Computed values

formula	symmetry	case	theory	result	measured
Ca2 Ge4 Mg3 Pb2 S16 Tl2	I4̄2d	-	Boltzmann equation in r2SCAN	share of the lattice thermal conductivity that is tunnelling between modes in r2SCAN at 300 K 49 %; ratio of the best direction's lattice thermal conductivity to the worst's at 300 K by the Boltzmann equation in r2SCAN 1.08; lattice thermal conductivity in its worst direction at 300 K by the Boltzmann equation in r2SCAN 0.55 W/(m K); mean width of the phonons, as a share of their frequency, in r2SCAN at 300 K 4.1 %; mean lattice thermal conductivity at 300 K by the Boltzmann equation in r2SCAN 0.56 W/(m K)	-
Ca2 Y1	I4/mmm	-	PBEsol	volume 37 Å³/atom	-
Mg₃Sb₂ (magnesium antimonide)	C2/m	-	r2SCAN	computed band gap 0.9 eV	Mg3Sb2 (hexagonal, P-3m1): band gap 0.82 eV
As2 Cs1 In1 Zn1 (105) surface	P4₂/mmc	-	r2SCAN+rVV10	surface energy 0.5 J/m2	-
Cu1 Li2 O4 Ti1	C2/m	-	r2SCAN+U	largest atomic moment 0.68 μB; magnetisation 0.00 T; lead of parallel spins over the best other order -2 meV per magnetic atom	-
Al1 Cd1 Sb1 Se1	R3m	temperature: 600, bands: hse06, doping: 19	Boltzmann transport at a constant relaxation time (r2SCAN's bands fitted to HSE06's, with spin-orbit coupling)	Seebeck coefficient with 10¹⁹ electrons per cm³ at 600 K from the bands alone -153 μV/K; conductivity mass with 10¹⁹ electrons per cm³ at 600 K 0.17 mₑ; complexity factor with 10¹⁹ electrons per cm³ at 600 K 0.8; peak power factor with electrons at 600 K for 10 fs 4.0 μW/(cm K²); peak power factor with electrons at 600 K for 10 fs along the best axis 5.1 μW/(cm K²); ratio of the best axis's peak power factor with electrons at 600 K to the worst axis's at that doping 1.4	-
Mn1 O4 Zn3	P4̄3m	-	r2SCAN+U	density 5.36 g/cm³; energy above competing phases 24 meV/atom	-
Er2 H6 Ni1	I4/mmm	-	r2SCAN	density 8.82 g/cm³; energy above competing phases 47 meV/atom; states at Fermi level 0.15 per eV per atom	-
Li2 Pb1 Sn1 Te3	R3̄m	-	r2SCAN+rVV10	net magnetic moment 0.0 μB/atom	-
Nb3 Si2	P4/mbm	-	r2SCAN	formation energy -0.7 eV/atom	-
Al2 Au1 Cs3 Fe2 H12 (120) surface	P1̄	no spin	r2SCAN+rVV10	surface energy 0.3 J/m2	-
As1 Mo2 Te4	R3̄m	-	r2SCAN+rVV10	density 7.19 g/cm³; energy above competing phases 2 meV/atom; cohesive energy 3.84 eV/atom	-